Calculated properties

Formula	Space group	System	Method	Remark	Result
tetragonal V4Ir6AlIn	I4/mmm, #139	-	PET-OMat-S (machine-learned potential)	-	atomic volume 14.5 Å³ per atom
CsRbLa2O4	P-6m2	-	WC	-	theoretical min. direct gap 3.119 eV
monoclinic ordered Sc0.5In0.5N	C2/m, #12	-	BLYP	doubtful	m_h* (harmonic average over directions) 0.603 mₑ
trigonal GeSn2	P3m1, #156	+3% uniaxial strain along [0001]	HSE06 hybrid DFT	-	atomic volume 31.6 Å³ per atom